Simulation summary

When LaNiI (P-3m1, no. 164) is calculated with r2SCAN + SOC, the spin splitting of the valence band is 0.00 meV, the VB spin-splitting coefficient α is 0.00 eV Å, the CB spin splitting is 0.00 meV and the spin-splitting strength α in the conduction band is 0.00 eV Å.